First-principles data

1. monoclinic ZrO₂, pair made of a substitutional Ca impurity at the Zr site and a substitutional N impurity at the O site (Ca(Zr)–N(O)), charge +2, spin 1/2, on the O site with 3 Zr at a mean 2.09 Å, about C1 symmetry, nucleus: Zr with 7 O at 2.04 to 2.49 Å, 3.41 Å from the atom with the most spin: hybrid DFT (HSE06) (remark: the isotropic part lacks core polarization) b(⁹¹Zr) (axial hf coupling, A∥ = a + 2b) -1.47 MHz
2. Y-doped polar orthorhombic HfO₂ (Pca2₁) with Y on 6.25% of cation sites and charge-compensating vacancies on 1.56% of O sites, Hf₃₀Y₂O₆₃ SQS (one configuration), (001) film strained biaxially by -1%, collective polarization reversal with role reversal of polar and spacer layers: DFT (LDA) (remark: the same calculation in r2SCAN+rVV10 missed its lab check; real films switch at far lower fields) intrinsic E_c from the steepest slope of the path (forward) 13.6 MV/cm, ideal coercive field from the steepest point of the switching energy profile, backward 10.3 MV/cm